## orthorhombic HfWTi<sub>2</sub>O<sub>8</sub> (C222, orthorhombic), under biaxial strain of +2% in the (001) plane
PET-OMat-S (machine-learned potential) results
volume per atom: 13 Å³/atom